At the TASK level, cubic CuSnSb (110) in F$\bar{4}$3m (t$_{film}$ = 4.6 Å) shows a workfunction of 4.3 eV.
At the optB88-vdW level, monoclinic La$_{2}$Rh$_{2}$Zn (001) in C2/c (t$_{film}$ = 11.5 Å) shows a workfunction of 3.2 eV.
At the r²SCAN+rVV10 level, tetragonal BaNiRuGe$_{2}$ (100) in I$\bar{4}$m2 (t$_{film}$ = 8.1 Å) shows a workfunction of 3.5 eV.
At the DFT-PBEsol level, the (110) surface of MgSc2In in Pmmm (10.3 Å film) shows a workfunction of 3.9 eV.
At the DFT (LDA) level, a (11$\bar{2}$0) thin film of LaHg$_{2}$ (~8 Å thick, outermost Hg replaced by Ga) shows a workfunction of 4.0 eV.
At the HISS level, tetragonal LaCu$_{2}$GaSn (100) in P4/nmm (t$_{film}$ = 8.7 Å) (remark: doubtful: the cells may differ in a second way, such as a distortion that only some of them made, so their differences needn't come from the stated change) shows a workfunction of 4.1 eV.
According to SCAN+rVV10, tetragonal RuRh$_{3}$ (110) in P4/mmm (t$_{film}$ = 5.7 Å) has a workfunction of 5.0 eV.
According to HSE03, tetragonal LuCuAs$_{2}$ (100) in P4/nmm (t$_{film}$ = 9.5 Å) has a workfunction of 4.6 eV.
At the DFT-HSE06 level, tetragonal NiCu$_{4}$ (110) in I4/m (t$_{film}$ = 7.9 Å) shows a workfunction of 4.3 eV.
At the v2-sregTM level, tetragonal ordered TaW$_{0.5}$Mo$_{0.5}$ (110) in P4mm (t$_{film}$ = 9.0 Å) shows a workfunction of 4.8 eV.
At the DFT-HSE06 level, tetragonal ZrTiCu (100) in P4/nmm (t$_{film}$ = 6.1 Å) shows a workfunction of 3.3 eV.
According to DFT-r2SCAN, a (110) thin film of TiRuRhZn (~8 Å thick, outermost Rh replaced by Pd) has a workfunction of 4.5 eV.
At the DFT-PBEsol level, hexagonal TaZn$_{3}$ (10$\bar{1}$1) in P6$_{3}$/mmc (t$_{film}$ = 9.4 Å) shows a workfunction of 4.4 eV.
According to r²SCAN+rVV10, tetragonal Ti$_{3}$FeIr$_{2}$ (101) in P4/mmm (t$_{film}$ = 11.2 Å) has a workfunction of 3.7 eV.
At the HSE06+D3(BJ) level, an ultrathin sheet of monoclinic HfVS$_{2}$Se$_{2}$ in C2/m (number of layers: 2) (remark: doubtful) shows a workfunction of 6.2 eV.
At the r²SCAN+D3(BJ) level, hexagonal Li$_{2}$ZnSi (0001) in P6$_{3}$/mmc (t$_{film}$ = 12.2 Å) (remark: doubtful) shows a workfunction of 2.3 eV.